We ran LAK on r2SCAN geometries on an O atom (bonded to 4 In; to 3 In without the defect; 3.57 Å from the defect) at an O vacancy (charge 0; the missing O was bonded to 3 In and 1 Ga; nearest metals In at 1.9 Å, In at 2.2 Å, In at 2.5 Å, Ga at 3.1 Å and Ga at 3.5 Å) in a-In-Ga-O (cation ratio In:Ga = 3:1) (remark: such values missed their lab check; a learned potential made the glass; it may ionize in a larger cell; includes a lasting rearrangement of the glass; the sign means little, as η is near 1) and found that its quadrupole coupling C_Q of ¹⁷O is 1.98 MHz.
We ran r2SCAN+rVV10 on the reaction HfCp(NMe2)3 → C11H22HfN3* + H* (by C-H scission; HfCp(NMe2)3 = (cyclopentadienyl)tris(dimethylamido)hafnium) at a full inhibitor layer of acetic acid (bound by AcOH → C2H3O2* + ½ H2; 7.4 per nm²), less one molecule per cell, on bare (110) face of tungsten (in-plane cell area 1.48 nm²) and found that its Bader charge of the reacting W atom at the transition state is 0.20 e, its Bader charge of the reacting C atom at the transition state is 0.52 e and its Bader charge of the reacting H atom at the transition state is -0.28 e.
We ran ωB97M-V//r2SCAN+rVV10 on the reaction N-H* + Ru(dmpd)2 → N-Ru(dmpd)* + Hdmpd (Ru(dmpd)2 = bis(2,4-dimethylpentadienyl)ruthenium) on β-Si$_{3}$N$_{4}$(0001) surface terminated with 6.0 OH nm⁻² and 6.0 NH nm⁻² (in-plane cell area 1.50 nm²) (remark: r2SCAN+rVV10 missed its lab check on barriers; a higher saddle may lie on the way; the slab has a lower form) and found that its activation barrier (from the adsorbed state) is 2.39 eV and its transition-state energy (relative to the separated reactants) is 1.40 eV.
When a Ga atom (bonded to 4 O at 1.82 to 1.87 Å) (the lower in coupling of 2 such) in amorphous phase of In-Ga-Zn-O with 3:1:2 cation stoichiometry (pristine, quenched model 5) is calculated with r2SCAN (remark: such values missed their lab check; a learned potential made the glass), the quadrupole coupling C_Q of ⁷¹Ga is -9.4 MHz and the field-gradient asymmetry η is 0.45.
We ran B2GP-PLYP-D3(BJ)//ωB97X-D3(BJ) on the gas-phase dissociation RhCp(NH3) → RhCp + NH3 (remark: not checked against measurements) and found that its bond dissociation energy at 0 K is 1.10 eV.
When an O atom (bonded to 1 In and 2 Ga; 2.00 Å from the defect) at interstitial H (charge +1; as a hydroxyl; nearest metals In at 2.8 Å, In at 2.8 Å, Ga at 2.8 Å, In at 2.9 Å and Ga at 2.9 Å) in amorphous InGaZnO$_{4}$ with a low mass density of 4.75 g cm⁻³ is calculated with LAK on r2SCAN geometries (remark: such values missed their lab check; a learned potential made the glass), the quadrupole coupling C_Q of ¹⁷O is 5.07 MHz.
When wurtzite GaN with Lu on 16.7% of the cation sites ((0001) film at -3% biaxial strain, one quasi-random Ga40Lu8N48 cell, single domain) is calculated with LDA (remark: not checked against measurements), the piezoelectric constant e33 is 0.60 C/m², the piezoelectric constant e31 is -0.65 C/m², the piezoelectric constant e15 is -0.49 C/m² and the piezoelectric constant e31,f of a clamped film is -0.87 C/m².
We ran HSE06 on Sb on Si's site next to a vacancy of Ge in zinc-blende SiGe (F-43m) (an ordered alloy, net spin 0 μB at charge -1 and 1 μB at charge -2) (remark: it has rearranged away from the named sites; the same atoms are lower as another defect; one vibration describes it poorly; such values missed their lab check) and found that its effective phonon energy (charge -1, along the -1/-2 configuration coordinate) is 11 meV, its Huang Rhys factor (charge -2, from the geometry of charge -1) is 30, its effective phonon energy (charge -2, along the -1/-2 configuration coordinate) is 10 meV and its emission width at 0 K (electron capture at charge -1) is 0.05 eV.